crystal  symmetry  system  method  result
FeB-type TiSi  Pnma  Sc substituting for Ti, 12.5% Sc  RPBE  density of states within about 0.4 eV of the Fermi level 0.458 states/eV per atom
ordered Hf₀.₅Zr₀.₅N  #164  Bi_Hf defect, substituted fraction x = 1/8  rev-vdW-DF2  density of states within about 0.4 eV of the Fermi level 0.260 states/eV per atom
IrPtSi₂(100) slab  #31  3.5 Å thin film  PBEsol  density of states within about 0.4 eV of the Fermi level 0.602 states/eV per atom
NiBe  #166  -  r²SCAN  density of states within about 0.4 eV of the Fermi level 0.366 states/eV per atom
Ni₃CoSi₈  #221  Bi_Si defect, substituted fraction x = 1/16  LDA  density of states within about 0.4 eV of the Fermi level 0.289 states/eV per atom
Co₃GdB₂  #191  -  LDA  density of states within about 0.4 eV of the Fermi level 0.545 states/eV per atom; spin polarisation near the Fermi level 2.87 %; largest spin moment on one atom 6.885 μB
ordered Hf₀.₅Zr₀.₅STe  #6  V_Hf[0] defect (site 2 of 2), supercell of 24 atoms  LDA  density of states within about 0.4 eV of the Fermi level 0.318 states/eV per atom
Ga₃NAs₂  #8  -  RPBE  density of states within about 0.4 eV of the Fermi level 0.058 states/eV per atom
L12 lanthanum tristannide  #221  Y_La defect, substituted fraction x = 1/8  PBEsol  density of states within about 0.4 eV of the Fermi level 0.558 states/eV per atom
α-pentatantalum trisilicide  -  Nb_Ta defect (4-fold site), 10% Nb substitution  r²SCAN  density of states within about 0.4 eV of the Fermi level 0.339 states/eV per atom
Hf3Zr2N5  Immm  C substituting for N (site 3 of 3), 10% C  revPBE  density of states within about 0.4 eV of the Fermi level 0.292 states/eV per atom
SnSiGe2  P-4m2  -  PBE  density of states within about 0.4 eV of the Fermi level 0.061 states/eV per atom; energy of mixing from SiGe and SnGe in the F-43m structure 47.95 meV/atom